Simulation summary

| formula | system | method | result |
|---|---|---|---|
| gaseous W(CF3)F5⁻ | doublet, anion of: pentafluoro(trifluoromethyl)tungsten | ωB97X-D3(BJ) | q_Hirshfeld(W) 0.66 e; Hirshfeld charge on the CF₃ group -0.40 e; lowest Hirshfeld charge q(F) of any F atom bonded only to the central W -0.30 e; max q_Hirshfeld(terminal F on central W) -0.20 e; unpaired spin population on tungsten from Hirshfeld analysis 0.78; Hirshfeld spin on the CF3 fragment 0.03 |
| gaseous WCp(CO)2(NO)⁻ | doublet, anion of: dicarbonyl(cyclopentadienyl)(nitrosyl)tungsten | ωB97X-D3(BJ) | q_Hirshfeld(W) 0.16 e; Hirshfeld fragment charge of Cp -0.22 e; q_Hirshfeld per CO ligand -0.28 e; Hirshfeld charge on the nitrosyl ligand -0.39 e; unpaired spin population on tungsten from Hirshfeld analysis -0.04; Hirshfeld spin population on the Cp ligand 0.04 |
| gaseous WF3⁻ | triplet, anion of: tungsten trifluoride | ωB97X-D3(BJ) | q_Hirshfeld(W) -0.08 e; Hirshfeld charge per F atom -0.31 e; unpaired spin population on tungsten from Hirshfeld analysis 1.80; Hirshfeld spin population on each F atom 0.07 |
| gaseous W(C6H6)(CO)2⁻ | doublet, anion of: (benzene)dicarbonyltungsten | ωB97X-D3(BJ) | q_Hirshfeld(W) 0.07 e; Hirshfeld charge on the benzene ligand -0.47 e; q_Hirshfeld per CO ligand -0.30 e; unpaired spin population on tungsten from Hirshfeld analysis 0.43; Hirshfeld spin population on the benzene ligand -0.10; Hirshfeld spin population on each CO ligand 0.33 |